gaseous OsCl4⁺, doublet, cation of: osmium tetrachloride by ωB97X-D3(BJ) => r(Os-Cl) (center to ligand) 2.145 angstrom, minimum Cl-Os-Cl angle 107 degrees, maximum Cl-Os-Cl angle 113 degrees